Computed values

Crystal & System & Method & Gd-As bond length (4 nearest As atoms) [Å] & Longitudinal force constant Φ$_L$(Gd–As) for the 4 As atoms nearest to Gd [eV/Å²] \\
\hline
zinc-blende indium arsenide & Gd atom occupying an In lattice site, neutral charge state & HSE06 & 2.77 & 6.1 \\